Q: What does PBEsol give for orthorhombic perovskite RuCaO3?
A: The formation energy from the elements is -1.94 eV atom⁻¹.

Q: What does rMS-RPBEl give for orthorhombic AgAu4Pt (Cmc21, #36) (remark: doubtful: it includes the strain energy of another functional's geometry)?
A: The formation energy from the elements is 0.01 eV atom⁻¹.

Q: What does LDA give for a sheet of tetragonal SnNi5Se2 (I4/mmm, #139) (1 layer)?
A: The formation energy from the elements is -0.28 eV atom⁻¹.

Q: What does TM give for orthorhombic NiIrY2 (Amm2, #38) (remark: doubtful: it includes the strain energy of another functional's geometry)?
A: The formation energy from the elements is -0.52 eV atom⁻¹.

Q: What does MACE-MPA-0 (machine-learned potential) give for cubic Fe5Ge3 (Im-3m, #229)?
A: The formation energy from the elements is 0.00 eV atom⁻¹.

Task: estimate the PET-OMat-S (machine-learned potential) result for orthorhombic Ni2La3N3SbP (Cmcm, #63).
Answer: formation energy from the elements -1.03 eV atom⁻¹

Task: estimate the LDA result for CaMg2CdSe4 (I4/mmm).
Answer: formation energy from the elements -1.24 eV atom⁻¹

Q: What does r²SCAN give for tetragonal Nb2BiYO8 (I-4, #82)?
A: The formation energy from the elements is -2.92 eV atom⁻¹.

Task: estimate the PBEsol result for orthorhombic Al5GaCo6 (Cmmm, #65).
Answer: formation energy from the elements -0.57 eV atom⁻¹

Q: What does PET-OMat-S (machine-learned potential) give for monoclinic Ni3Cu2Ag4 (Cm, #8)?
A: The formation energy from the elements is 0.12 eV atom⁻¹.

Q: What does LDA give for a sheet of rhombohedral ZnPbTe2 (R3m, #160) (1 layer) (remark: doubtful: it includes the strain energy of another functional's geometry)?
A: The formation energy from the elements is -0.11 eV atom⁻¹.

Task: estimate the PBEsol result for AuIn (P63/mmc).
Answer: formation energy from the elements -0.22 eV atom⁻¹
In the lab, AuIn (phase not stated) shows a formation enthalpy of -10.8 kcal/mol (298.15 K).

Q: What does LDA give for orthorhombic In3PAs2 (Imm2, #44) (remark: doubtful: it includes the strain energy of another functional's geometry)?
A: The formation energy from the elements is -0.21 eV atom⁻¹.

Q: What does LDA give for tetragonal Ga3In5Ba2 (P-4m2, #115) (remark: doubtful: it includes the strain energy of another functional's geometry)?
A: The formation energy from the elements is -0.43 eV atom⁻¹.

Q: What does LDA give for rhombohedral Ti2Se3 (R-3c, #167) (remark: doubtful: it includes the strain energy of another functional's geometry)?
A: The formation energy from the elements is -1.18 eV atom⁻¹.

Q: What does PBEsol give for tetragonal Ni3La4Sb8 (P-4m2, #115)?
A: The formation energy from the elements is -0.82 eV atom⁻¹.